Computed values

Task: estimate the r²SCAN+rVV10 result for orthorhombic ThY3P4(201) [Cmmm, no. 65].
Answer: work function 3.36 eV

Task: estimate the r2SCAN result for orthorhombic Hf3CP(010) [Cmcm, no. 63].
Answer: work function 4.36 eV